Calculated properties

Compound, Symmetry, Case, Theory, Remark, Result
bare molybdenum(110), -, "reaction Si(OH)(OtBu)3 → Si(OtBu)3* + OH* (Si(OH)(OtBu)3 = tris(tert-butoxy)(hydroxy)silane), simulation cell cross-section 1.12 nm²", r2SCAN+rVV10, crowded by its periodic images, QTAIM charge of the reacting Mo atom at the transition state 0.25 e; QTAIM charge of the reacting Si atom at the transition state 2.18 e; QTAIM charge of the reacting O atom at the transition state -1.24 e
gaseous ZnMe2(NH3), -, name: amminedimethylzinc, PBE0-D3(BJ)//ωB97X-D3(BJ), not checked against measurements, vertical IP 8.40 eV; adiabatic IE 7.57 eV
pair of neutral H and Rb atoms in vacuum, -, "energies in the center-of-mass system, collision at zero impact parameter, lowest state found", scalar-relativistic Hartree-Fock, not checked against measurements, distance of closest approach r_0 at E = 1000 eV 0.1751 Å; distance of closest approach r_0 at E = 3000 eV 0.0918 Å
bond scission of adsorbed AlHCl that gives AlH* and Cl* on copper (111), -, -, optB88-vdW//rev-vdW-DF2, this method puts whole depositions too far uphill, Δ_rE for separately adsorbed species 0.39 eV
clean NiAl(110) slab, -, "I atom (in I3Ti; bonded to Ti, and to Ni of the surface) of reacted TiI4 (split into I3Ti (on Ni) and I (on Al and Ni)), adsorbed at an areal density of 1.08/nm²", RPBE ΔSCF on r2SCAN+rVV10 geometries, not checked against measurements; other products may be lower, "core-level I 3d5/2 binding-energy shift (relative to I bonded to Ti in gaseous titanium tetraiodide, after adding the adsorbate-free surface's work function) -1.65 eV"
perovskite-phase SrTiO₃ with Zr occupying 1 of the Ti sites in 4 formula units, -, "epitaxial (110) film, +2% in-plane biaxial strain, P1 symmetry, axes a_pc ≤ b_pc", DFT (LDA), the same calculation in PBEsol on the r2SCAN+rVV10 structure missed its lab check; for one orientation of the dopants, electronic contribution to the permittivity along a 5.66; ε^∞_bb 5.66; cc component of the high-frequency dielectric tensor ε_∞ 5.45
gaseous GaCl3(AsH3), -, name: (arsine)trichlorogallium, ωB97M-V//ωB97X-D3(BJ), -, energy change of the anion on relaxation from the neutral geometry (anion consists of weakly bound fragments) -1.41 eV
the reaction Si(CH3)3(N(C(CH3)(NCH3))(CH3))* → Si(CH3)2(N(C(CH3)(NCH3))(CH3))* + CH3* on Ir(111), -, -, RPBE//rev-vdW-DF2, -, transition-state energy referenced to the vapor-phase reactant 1.69 eV
amorphous phase of InGaZnO₄ (3 K/ps quench), -, "O atom (bonded to 1 In, 1 Ga and 1 Zn; 3.74 Å from the defect) at an O vacancy holding one H (charge +1; as H on metal; the missing O was bonded to 2 Ga and 2 Zn; nearest metals Zn at 1.6 Å, Zn at 2.2 Å, Ga at 2.3 Å, Ga at 2.6 Å and Ga at 3.5 Å)", DFT-r2SCAN, such values missed their lab check; a learned potential made the glass, ¹⁷O quadrupolar coupling constant C_Q 5.02 MHz; η_Q 0.34
a shorted capacitor of wurtzite AlN (0001) between CoSi2(110) electrodes, -, "8 cation planes thick, fluorite-type CoSi2 strained to fit the film, abrupt single-domain model", r2SCAN+rVV10, not checked against measurements, "algebraically smaller principal strain of the electrode made commensurate with the film (compression negative) 1.2 %; higher principal misfit strain in the electrode fitted to the film (+ tensile, − compressive) 3.3 %"
Al(N(CH₃)₂)Cl₂ adsorbate on RhAl(110) with mixed Al/Rh termination, -, -, rev-vdW-DF2, -, "adsorption zero-point energy difference, adsorbed minus free state 0.03 eV; net charge of the adsorbed species by Bader analysis -0.17 e; adsorption-induced work function shift Δφ for a surface area of 1.01 nm² per adsorbate 0.12 eV; highest harmonic vibrational frequency of the adsorbate 3018 cm^-1"
180° domain wall on (110) in ferroelectric orthorhombic Pca2_1 HfO₂ with Y substituted for Hf at the wall, -, "with the tetragonal pattern reversed and the polar layers in register, charge -1, defect at (0, 0, 0) of the non-polar parent's cell, one defect per 73 Å² of wall, wall moving with oxygen crossing the cation plane", r2SCAN+rVV10, "not checked against measurements; depends on the cell's width; uncorrected for its images' field, which can attract the wall", "highest overall energy barrier for domain-wall motion past the defect in the easier direction 0.319 eV; overall activation energy for the domain wall to cross the defect, harder direction 0.368 eV"
"gadolinium–titanium co-doped tetragonal HfO₂ (P42/nmc), on 12.5% and 6.25% of cation sites respectively, with 3.12% of O sites vacant as compensation", -, "σ = 0, single SQS configuration, Hf₂₆Gd₄Ti₂O₆₂", r2SCAN+rVV10, "not checked against measurements; the tetragonal cell is distorted, and is tetragonal only on average; nearer to cubic than to tetragonal; 4f levels left out", theoretical band gap (counting any defect levels) 3.4 eV
LiPd2Sn, Fm-3m, -, RPBE + Boltzmann transport, the same calculation in r2SCAN missed its lab check; the lattice has imaginary phonons at 295 K in one or more functionals, "carrier mean free path of the electrons at 295 K, as the ρλ product over the electron-phonon resistivity 8.46 nm; electronic mean free path at 295 K, weighted by contribution to the current 10.4 nm"
adsorbed layer of NH on Si-terminated NiSi₂(111), -, cell cross-section 1.15 nm^2, rev-vdW-DF2, not checked against measurements; the surface itself rearranges; at best metastable in rev-vdW-DF2, "average formation energy per adsorbate with respect to NH₃ and H₂ gases, 9.5 adsorbates/nm² 0.03 eV; average formation energy per adsorbate with respect to NH₃ and H₂ gases, 13.0 adsorbates/nm² 0.22 eV"
orthorhombic BiReO₄, Cmcm, r2SCAN-optimized geometry with lattice parameters a < c < b, r2SCAN + Boltzmann transport with a constant relaxation time, "this method missed its lab check on Hall coefficients for a constant mean free path; the mean Hall coefficient's sign depends on the scattering that is assumed; so anisotropic that a polycrystal's value can lie far from the mean; numerically unsure, as it hardly conducts in one direction", "ordinary Hall coefficient R_0 at 295 K in a weak field parallel to a (negative for electron-like carriers) 1.48 ×10⁻¹⁰ m³/C; normal Hall coefficient at 295 K (low field along b, negative for n-type conduction) 0.290 ×10⁻¹⁰ m³/C; ordinary Hall resistivity per unit field ρ_H/B at 295 K for weak B along c (negative for electron-like conduction) -0.678 ×10⁻¹⁰ m³/C; directionally averaged low-field Hall coefficient R_0 at T = 295 K 0.364 ×10⁻¹⁰ m³/C"
tetragonal hafnium silicate, I4₁/amd, "O-site vacancy, M_tot = 0 μ_B at q = -2, M_tot = 1 μ_B at q = -3", DFT-r2SCAN, the spin is unsure; a lower electronic state was found; this method missed its lab check, transition level ε(2-/3-) measured from the VBM 5.74 eV; transition level ε(2-/3-) measured down from the CBM 0.25 eV
the gas-phase dissociative ionization e⁻ + SnO(OH)2 → Sn(OH)2 + O⁺ + 2 e⁻, -, -, CCSD(T)//ωB97X-D3(BJ), not checked against measurements, minimum energy thermochemically required for the reaction at 0 K 15.99 eV
gas-phase dissociative electron attachment e⁻ + GeH3(iBu) → GeH3 + iBu⁻, -, -, B2GP-PLYP-D3(BJ)//ωB97X-D3(BJ), not checked against measurements, minimum energy thermochemically required for the reaction at 0 K 3.21 eV
bare Ru(0001), -, "ordered monolayer of the thiol C6H6S (R-SH → RS* + ½ H2, R = phenyl), 4.54 molecules per nm², 2 per cell", optB88-vdW on rev-vdW-DF2 geometries, this kind of calculation missed its lab check; such changes were mostly too negative; noisy by about 0.05 eV, work function change upon coating -2.15 eV
"Al-doped layered hexagonal Ga₀.₇₅Sc₀.₂₅N (16.7% of cation sites, layers held flat)", -, "σ = 0, single SQS configuration, Ga₂₈Sc₁₂Al₈N₄₈", HSE06 on r2SCAN+rVV10 geometries, this method missed its lab check, theoretical band gap (counting any defect levels) 3.0 eV
V_O near the a-SiO₂/a-InGaZnO₄ interface, -, "site with 1 Ga and 2 In neighbors in amorphous InGaZnO₄, 1.3 Å away from interface 1", DFT-HSE06, one site in one model, "net spin magnetic moment in charge state +1 1 μ_B; shortest Ga–In separation across the vacancy, charge state +1 3.02 Å; largest Hirshfeld-projected spin on any one atom, an Ga atom, charge state +1 0.29 μ_B"
the gas-phase reaction InH(NMe2)2 → InH(NMe2) + NMe2, -, -, PBE0-D3(BJ), -, In-N internuclear distance to the outgoing ligand in the undissociated reactant 2.018 Å; sum of Wiberg-Mayer bond orders to the leaving ligand 0.92; relaxed bond stiffness (inverse compliance) of the bond being cleaved 289 N/m; Bader fragment charge of the leaving ligand before dissociation -0.54 e; unrelaxed electronic dissociation energy 246 kJ mol⁻¹
atomic S on the mono-Cl Si(100) 2×1 dimer surface, -, areal density of adsorbates: 0.85 nm⁻², r2SCAN+rVV10, not checked against measurements; a bond of the surface opens, E_ads (negative for stable adsorption) -4.21 eV